La2PdGa3 [Fmmm]
functional: DFT-r2SCAN
avg. Bader charge (La): 1.51 e
avg. Bader charge (Pd): -1.09 e
avg. Bader charge (Ga): -0.64 e

Cs3AlBi2 [Ibam]
functional: r2SCAN+rVV10
average Bader volume per Cs atom: 43.7 Å3
average Bader volume per Al atom: 15.3 Å3
average Bader volume per Bi atom: 61.0 Å3

Ta3Nb4Mo2 [C2/m]
functional: DFT-r2SCAN
density of states at the Fermi level with spin-orbit coupling: 1.07 per eV per atom

SrNpHfO6 [P-31c]
functional: r2SCAN+U
energy above the ground-state hull: 85 meV/atom
D_calc: 7.08 g/cm^3

Cs3Rb2PuO6 [C2/m]
functional: DFT-r2SCAN
electron effective mass along a direction 4° from [101]: 22 m_e
electron effective mass me* along the b direction: 29 m_e
electron effective mass along a direction 4° from [10−1]: 34 m_e

K2RhF6 [P-3m1]
functional: DFT-r2SCAN
energy above the ground-state hull: 0.0 meV/atom
cohesive energy: 3.84 eV/atom
D_calc: 3.76 g/cm^3

C14H14Cl2N2OZn [P-1]
functional: r2SCAN+rVV10 shifted to the HSE06 gap
calculated E_onset − Eg: 0.15 eV
direct optical absorption onset E_onset at 10 μm⁻¹: 2.85 eV
absorption coefficient at 589 nm from direct transitions: 0.00 per μm
ideal PCE at 0.5 μm absorber thickness (direct transitions only): 7.3 %

Zr3NbC4 [R-3m]
functional: DFT-r2SCAN
modulus of rigidity: 187 GPa
modulus of elasticity: 450 GPa
Poisson ratio (ν): 0.20
D_calc: 6.85 g/cm^3
bulk modulus (K): 250 GPa
AU: 0.02

MnAlTeO6 [C2/c]
functional: r2SCAN+U
elastic modulus c11: 354 GPa
elastic modulus c12: 145 GPa
elastic modulus c13: 93.1 GPa
elastic modulus c22: 303 GPa
elastic modulus c23: 85.4 GPa
elastic modulus c33: 232 GPa

Ca4SiN4 [P-1]
functional: DFT-r2SCAN
principal component of the electric field gradient at the silicon site: -1.10 ×10²¹ V/m²
(Vxx − Vyy)/Vzz at the Si site: 0.95

Pd3PtAg2 [P21/m]
functional: DFT-r2SCAN
ε1 at 633 nm: -11
imaginary part of the dielectric function at 633 nm: 18

TiAgZnIn [P4mm]
functional: DFT-r2SCAN
E_form: -0.1 eV/atom

Y8BTe4S3 [R-3m]
functional: r2SCAN+rVV10
E_form: -1.8 eV/atom

FeNiPt4Ga2 [P4/mmm]
functional: DFT-r2SCAN
magnitude of ms(Fe) with SOC: 3.28 Bohr magnetons
magnitude of ms(Ni) with SOC: 0.73 Bohr magnetons
total ms (with SOC): 2.73 μB per formula unit

Sr2CuZn [R3m]
functional: r2SCAN+rVV10
modulus of rigidity: 9.7 GPa
modulus of elasticity: 25.5 GPa
Poisson ratio (ν): 0.31
D_calc: 3.93 g/cm^3
bulk modulus (K): 21.3 GPa
AU: 1.4

LiLaHf2N4 [Cmcm]
functional: r2SCAN shifted to the HSE06 gap
n∞: 2.86
optical permittivity ε_opt: 8.17
589 nm refractive index: 3.28
long-wavelength Δn: 0.213
optical anisotropy Δn (589 nm): 0.810
direct optical absorption onset E_onset at 1 μm⁻¹: 1.65 eV